Computed values

| Compound | Space group | Theory | Average volume per atom [A^3/atom] |
|---|---|---|---|
| Cd3HgS2Te2 | P3m1 | OFR2 | 29.6 |
| Na2CdGeTe2Se2 | C2 | PBE0 | 28.8 |
| CaSrNCl | #160 | vdW-DF-cx | 20.6 |
| scandium gallium oxide Sc₃GaO | #47 | MS2 | 16.9 |
| lanthanum yttrium phosphide La₃YP₄ | #221 | PET-OMAD-S (machine-learned potential) | 25.9 |
| lutetium tin carbide Lu₃SnC | #221 | r²SCAN | 21.1 |
| manganese silicide Mn₅Si | #155 | SevenNet-0 (machine-learned potential) | 11.1 |
| IrPtSi | F-43m | revTPSS | 14.8 |